Computed values

compound; symmetry; functional; result
V₄Mn₃NdO₁₂; R3̄; r2SCAN+U; "mean Bader basin volume (Nd) 14.9 Å³; mean Bader basin volume (Mn) 9.3 Å³; mean Bader basin volume (V) 7.4 Å³; mean Bader basin volume (O) 11.3 Å³"
Sr2Zn3Ga2; C2/m; r²SCAN; "mean Bader basin volume (Sr) 21.5 Å³; mean Bader basin volume (Zn) 22.7 Å³; mean Bader basin volume (Ga) 28.9 Å³"
Y₂NS; R3m; r²SCAN; "mean Bader basin volume (Y) 14.9 Å³; mean Bader basin volume (N) 17.0 Å³; mean Bader basin volume (S) 25.3 Å³"
Co₂Y₆Te; Immm; r²SCAN; "mean Bader basin volume (Y) 22.3 Å³; mean Bader basin volume (Co) 28.8 Å³; mean Bader basin volume (Te) 42.3 Å³"
Ag4OF2; C2/m; r²SCAN; "mean Bader basin volume (Ag) 16.5 Å³; mean Bader basin volume (O) 10.3 Å³; mean Bader basin volume (F) 11.8 Å³"
Na5GeAs3; P21/c; r²SCAN; "mean Bader basin volume (Na) 10.6 Å³; mean Bader basin volume (Ge) 19.7 Å³; mean Bader basin volume (As) 45.5 Å³"
Ta₄Ti₂C₃P₃; C2/c; r²SCAN; "mean Bader basin volume (Ti) 8.7 Å³; mean Bader basin volume (Ta) 12.0 Å³; mean Bader basin volume (C) 12.2 Å³; mean Bader basin volume (P) 18.6 Å³"
Pt7Ga; Fm-3m; r²SCAN; "mean Bader basin volume (Pt) 15.8 Å³; mean Bader basin volume (Ga) 10.5 Å³"
La4CeTh3N8; R-3m; r²SCAN; "mean Bader basin volume (La) 20.7 Å³; mean Bader basin volume (Ce) 18.6 Å³; mean Bader basin volume (Th) 19.6 Å³; mean Bader basin volume (N) 15.7 Å³"
ordered LaGa₀.₅Al₃.₅; P4̄m2; r²SCAN; "mean Bader basin volume (La) 24.0 Å³; mean Bader basin volume (Ga) 24.8 Å³; mean Bader basin volume (Al) 19.8 Å³"
zinc-blende ZnSe; F-43m; r²SCAN; "mean Bader basin volume (Zn) 14.7 Å³; mean Bader basin volume (Se) 30.8 Å³"
Al₉Mg₅; R3̄m; r²SCAN; "mean Bader basin volume (Mg) 7.5 Å³; mean Bader basin volume (Al) 25.5 Å³"
PdWB; Cmcm; r²SCAN; "mean Bader basin volume (W) 12.7 Å³; mean Bader basin volume (Pd) 15.4 Å³; mean Bader basin volume (B) 7.5 Å³"
Ta₂BC; Cmcm; r²SCAN; "mean Bader basin volume (Ta) 12.1 Å³; mean Bader basin volume (B) 9.8 Å³; mean Bader basin volume (C) 11.3 Å³"
C₁₀H₁₇N₃PbS₂; P1̄; r2SCAN+rVV10; "mean Bader basin volume (N) 12.7 Å³; mean Bader basin volume (H) 5.6 Å³; mean Bader basin volume (Pb) 24.7 Å³; mean Bader basin volume (C) 9.7 Å³; mean Bader basin volume (S) 28.6 Å³"
Cu₅LiF₁₂; Cmmm; r²SCAN; "mean Bader basin volume (Li) 3.0 Å³; mean Bader basin volume (Cu) 8.3 Å³; mean Bader basin volume (F) 13.0 Å³"
Sc₉C₂Bi₃; P3̄m1; r²SCAN; "mean Bader basin volume (Sc) 13.9 Å³; mean Bader basin volume (C) 18.2 Å³; mean Bader basin volume (Bi) 41.1 Å³"
InAuTl₂Br₆; P1; r2SCAN+rVV10; "mean Bader basin volume (Tl) 31.6 Å³; mean Bader basin volume (Au) 25.5 Å³; mean Bader basin volume (In) 15.4 Å³; mean Bader basin volume (Br) 34.2 Å³"
AlGa₂BiSe₆; C2/c; r2SCAN+rVV10; "mean Bader basin volume (Bi) 25.7 Å³; mean Bader basin volume (Ga) 14.5 Å³; mean Bader basin volume (Al) 6.6 Å³; mean Bader basin volume (Se) 36.9 Å³"
NiCa; Pnma; r²SCAN; "mean Bader basin volume (Ca) 15.8 Å³; mean Bader basin volume (Ni) 27.9 Å³"
Al₂CuRu; P4/mmm; r²SCAN; "mean Bader basin volume (Ru) 23.4 Å³; mean Bader basin volume (Cu) 16.6 Å³; mean Bader basin volume (Al) 6.2 Å³"
Rb₈At₃Br₄; C2/m; r2SCAN+rVV10; "mean Bader basin volume (Rb) 33.5 Å³; mean Bader basin volume (At) 68.7 Å³; mean Bader basin volume (Br) 53.7 Å³"
Sr₃VB₃O₉; R3̄; r2SCAN+U; "mean Bader basin volume (Sr) 16.1 Å³; mean Bader basin volume (V) 8.0 Å³; mean Bader basin volume (B) 1.5 Å³; mean Bader basin volume (O) 14.2 Å³"
Sn₃MgCa₄; I4/mcm; r²SCAN; "mean Bader basin volume (Ca) 16.0 Å³; mean Bader basin volume (Mg) 9.2 Å³; mean Bader basin volume (Sn) 51.7 Å³"
Zn₃O₂H₂F₄; Pnnm; r²SCAN; "mean Bader basin volume (Zn) 8.8 Å³; mean Bader basin volume (O) 13.3 Å³; mean Bader basin volume (H) 2.0 Å³; mean Bader basin volume (F) 13.1 Å³"
ordered TiCuGe₀.₅Si₀.₅As; P4̄m2; r²SCAN; "mean Bader basin volume (Ti) 10.3 Å³; mean Bader basin volume (Cu) 11.9 Å³; mean Bader basin volume (Ge) 17.8 Å³; mean Bader basin volume (Si) 16.6 Å³; mean Bader basin volume (As) 20.0 Å³"
Hf4Ir3Cu; Pmm2; r²SCAN; "mean Bader basin volume (Hf) 13.3 Å³; mean Bader basin volume (Ir) 23.5 Å³; mean Bader basin volume (Cu) 17.6 Å³"
Be₃K₄O₅; C2/c; r²SCAN; "mean Bader basin volume (K) 19.3 Å³; mean Bader basin volume (Be) 1.6 Å³; mean Bader basin volume (O) 18.7 Å³"
Al₂Zn₂Mg₇; C2/m; r²SCAN; "mean Bader basin volume (Mg) 9.2 Å³; mean Bader basin volume (Zn) 42.0 Å³; mean Bader basin volume (Al) 33.7 Å³"
In₈Au₂Pd₃; Cmmm; r²SCAN; "mean Bader basin volume (Pd) 20.3 Å³; mean Bader basin volume (Au) 25.4 Å³; mean Bader basin volume (In) 20.6 Å³"
Sn₂Au₈Si; C2/m; r²SCAN; "mean Bader basin volume (Au) 20.6 Å³; mean Bader basin volume (Sn) 19.2 Å³; mean Bader basin volume (Si) 10.3 Å³"
BaAlSn; P-6m2; r²SCAN; "mean Bader basin volume (Ba) 30.7 Å³; mean Bader basin volume (Al) 21.3 Å³; mean Bader basin volume (Sn) 45.7 Å³"